First-principles data

With r²SCAN, we obtain for monoclinic Hg3 I3 Sb1 [Pm, #6] an atomic volume of 39.5 Å³ per atom. Calculations on monoclinic In1 Se4 Ta1 [P2/c, #13] (+2% [100] uniaxial strain) with r²SCAN yield an atomic volume of 25.2 Å³ per atom. Calculations on YPdAu4 [F-43m] with HSE yield an atomic volume of 19.1 Å³ per atom. Calculations on tetragonal Ni1 Pd5 [P4/mmm, #123] with HISS yield a DOS near E_F (about ±0.2 eV) of 0.415 states/eV per atom, a spin polarization around the Fermi energy of -59.13 % and a maximum local spin moment of 1.481 Bohr magnetons.